{"compound": "polar orthorhombic (Pca21) ZrO2 with Y on 6.25% of the cation sites and Nb on 6.25% of the cation sites", "system": "(001) film at 0% biaxial strain, one quasi-random Zr28Y2Nb2O64 cell, lowest unconstrained path found for polarization reversal in 32 formula units", "method": "HSE06 on r2SCAN+rVV10 geometries", "calculated electronic band gap (at the transition state) [eV]": 4.89}
{"compound": "Mg:HfO2 in the antipolar Pbca phase, 3.12 cation% Mg, with compensating V_O on 1.56% of O sites", "system": "clamped to the polar phase's (001) plane at 0% biaxial strain, in its own lowest orientation, one quasi-random Hf31MgO63 cell", "method": "r2SCAN", "remark": "not checked against measurements", "calculated electronic band gap (counting any defect levels) [eV]": 4.39}
{"compound": "monoclinic ZrO2 (P21/c) with uncompensated O vacancies on 4.69% of O sites", "system": "stress-free, Zr32O61 cell", "method": "HSE06 on r2SCAN+rVV10 geometries", "remark": "not checked against measurements", "calculated electronic band gap (counting any defect levels) [eV]": 1.43}
{"compound": "wurtzite AlN doped with 8.33% Gd on the cation sites", "system": "(0001) film at +2% biaxial strain, one quasi-random Al44Gd4N48 cell, uniform polarization reversal through the layered hexagonal structure", "method": "HSE06 on r2SCAN+rVV10 geometries", "remark": "4f levels left out", "calculated electronic band gap (at the transition state) [eV]": 3.60}
{"compound": "4-formula-unit SrTiO3 perovskite supercell with 1 Zr substituted for Ti", "system": "(001) film at +3% biaxial strain, space group P1", "method": "r2SCAN+rVV10", "remark": "not checked against measurements; for one orientation of the dopants; its symmetry isn't settled", "calculated electronic band gap [eV]": 3.08}
{"compound": "rutile TiO2 supercell (8 formula units) containing 1 oxygen vacancy and 2 Al substituting for Ti", "system": "lowest arrangement found, (101) film clamped to the lattice of SnO2, space group P1", "method": "r2SCAN+rVV10", "remark": "not checked against measurements", "calculated electronic band gap [eV]": 2.62}
{"compound": "wurtzite GaN doped with 16.7% Gd on the cation sites", "system": "(0001) film at +3% biaxial strain, one quasi-random Ga40Gd8N48 cell, uniform polarization reversal through the layered hexagonal structure", "method": "HSE06 on r2SCAN+rVV10 geometries", "remark": "4f levels left out", "calculated electronic band gap (at the transition state) [eV]": 2.37}
{"compound": "a 5-layer stack of MoS2 in AbA BcB AbA BaB AbA stacking", "system": "sites lettered from the bottom, anions in capitals", "method": "HSE06 on r2SCAN+rVV10 geometries", "remark": "not checked against measurements", "calculated electronic band gap [eV]": 1.52}
{"compound": "Ca/Zr co-substituted wurtzite GaN with cation-site fractions of 12.5% Ca and 12.5% Zr", "system": "stress-free, one quasi-random Ga36Ca6Zr6N48 cell", "method": "HSE06 on r2SCAN+rVV10 geometries", "remark": "this method missed its lab check", "calculated electronic band gap (counting any defect levels) [eV]": 2.40}
{"compound": "180° ferroelectric domain wall parallel to (100) in the polar orthorhombic (Pca2_1) phase of Hf0.5Zr0.5O2", "system": "with the tetragonal pattern kept and the polar layers in register, cations ordered in planes that alternate along c, at +1% biaxial strain across the polar axis", "method": "r2SCAN+rVV10", "remark": "not checked against measurements", "calculated electronic band gap (of a single domain, on the supercell's k-mesh) [eV]": 4.49, "calculated electronic band gap (with the walls, on the supercell's k-mesh) [eV]": 4.23, "ΔE_VBM relative to a single domain [eV]": 0.16, "CBM shift with respect to the single domain [eV]": -0.10}
{"compound": "monoclinic P21/c HfO2 doped with 6.25% Ti on the cation sites", "system": "stress-free, one quasi-random Hf30Ti2O64 cell", "method": "HSE06", "remark": "not checked against measurements", "calculated electronic band gap (counting any defect levels) [eV]": 4.70}
{"compound": "ilmenite phase of PrAlO3", "system": "stress-free, space group R-3", "method": "HSE06 on r2SCAN+rVV10 geometries", "remark": "not checked against measurements; the ilmenite-type cell's phonons weren't tested; 4f levels left out", "calculated electronic band gap [eV]": 5.54}
{"compound": "vacancy-compensated Sm-doped Pca2₁ ZrO2, Sm on 18.8% of cation sites and vacancies on 4.69% of O sites", "system": "stress-free, one quasi-random Zr26Sm6O61 cell", "method": "PBEsol", "remark": "not checked against measurements; the polar phase is strongly distorted; 4f levels left out", "calculated electronic band gap (counting any defect levels) [eV]": 3.54}
{"compound": "180° ferroelectric domain wall parallel to (010) in the polar orthorhombic (Pca2_1) phase of ZrO2", "system": "with the tetragonal pattern kept and the polar layers shifted by half a cell, strained across the polar axis by 0% along a and -1.5% along b", "method": "r2SCAN+rVV10", "remark": "not checked against measurements", "calculated electronic band gap (of a single domain, on the supercell's k-mesh) [eV]": 4.38, "calculated electronic band gap (with the walls, on the supercell's k-mesh) [eV]": 4.34, "ΔE_VBM relative to a single domain [eV]": 0.06, "CBM shift with respect to the single domain [eV]": 0.02}
{"compound": "tetragonal (P42/nmc) Hf0.5Zr0.5O2 co-doped with 9.38 at.% Y and 9.38 at.% P (cation basis)", "system": "stress-free, one quasi-random Hf13Zr13Y3P3O64 cell", "method": "r2SCAN", "remark": "not checked against measurements; the tetragonal cell is distorted, and is tetragonal only on average", "calculated electronic band gap (counting any defect levels) [eV]": 4.47}
{"compound": "Sc-Ta co-doped m-Hf0.5Zr0.5O2 (P21/c), 6.25 cat% Sc and 6.25 cat% Ta", "system": "stress-free, one quasi-random Hf14Zr14Sc2Ta2O64 cell", "method": "HSE06 on r2SCAN+rVV10 geometries", "remark": "not checked against measurements", "calculated electronic band gap (counting any defect levels) [eV]": 5.14}
{"compound": "wurtzite AlN with Zn on 16.7% of the cation sites and V on 8.33% of the cation sites", "system": "stress-free, one quasi-random Al36Zn8V4N48 cell, lowest unconstrained path found for polarization reversal in 48 formula units", "method": "HSE06 on r2SCAN+rVV10 geometries", "calculated electronic band gap (at the transition state) [eV]": 1.57}
{"compound": "(10-10) 180° domain wall in wurtzite ZnO", "system": "the zigzag inversion boundary IDB*, at -2% biaxial strain across the polar axis", "method": "HSE06 on r2SCAN+rVV10 geometries", "remark": "not checked against measurements; small changes of the gap are unreliable", "calculated electronic band gap (of a single domain, on the supercell's k-mesh) [eV]": 2.51, "calculated electronic band gap (with the walls, on the supercell's k-mesh) [eV]": 2.51, "ΔE_VBM relative to a single domain [eV]": 0.04, "CBM shift with respect to the single domain [eV]": 0.04}
{"compound": "wurtzite GaN with In on 8.33% of the cation sites", "system": "(0001) film at -1% biaxial strain, one quasi-random Ga44In4N48 cell", "method": "HSE06 on r2SCAN+rVV10 geometries", "remark": "this method missed its lab check", "calculated electronic band gap (counting any defect levels) [eV]": 2.97}
{"compound": "HfO2 with the monoclinic P21/c structure, Ca acceptors on 3.12% of the cation sublattice, O-site vacancies (1.56%) providing charge compensation", "system": "clamped to the polar phase's (001) plane at +1% biaxial strain, in its own lowest orientation, one quasi-random Hf31CaO63 cell", "method": "PBEsol", "remark": "not checked against measurements", "calculated electronic band gap (counting any defect levels) [eV]": 3.87}
{"compound": "Zn/Si co-substituted wurtzite AlN with cation-site fractions of 8.33% Zn and 8.33% Si", "system": "(0001) film at -2% biaxial strain, one quasi-random Al40Zn4Si4N48 cell", "method": "HSE06 on r2SCAN+rVV10 geometries", "remark": "this method missed its lab check", "calculated electronic band gap (counting any defect levels) [eV]": 4.85}
{"compound": "monoclinic (P21/c) ZrO2 with Ga on 12.5% of the cation sites and F on 6.25% of the anion sites", "system": "stress-free, one quasi-random Zr28Ga4O60F4 cell", "method": "HSE06", "remark": "not checked against measurements", "calculated electronic band gap (counting any defect levels) [eV]": 5.42}
{"compound": "a parallel bilayer of GaS on H-MoTe2 in AbA BccB stacking", "system": "sites lettered from the bottom, anions in capitals, strained to a common lattice", "method": "HSE06 on r2SCAN+rVV10 geometries", "remark": "not checked against measurements", "calculated electronic band gap [eV]": 1.47}
{"compound": "Mg:Hf0.5Zr0.5O2 in the antipolar Pbca phase, 3.12 cation% Mg, with compensating V_O on 1.56% of O sites", "system": "stress-free, one quasi-random Zr16Hf15MgO63 cell", "method": "HSE06 on r2SCAN+rVV10 geometries", "remark": "not checked against measurements", "calculated electronic band gap (counting any defect levels) [eV]": 5.44}